Simulation summary

Crystal	Symmetry	System	Functional	Result
YSbSe3	Cc	at the lattice parameters of BiSbSe3	HSEsol	calculated E_g^dir 1.283 eV
cerium gallate (CeGaO3)	Pm-3m	-	PBEsol+D3	V/N 11.5 Å³ per atom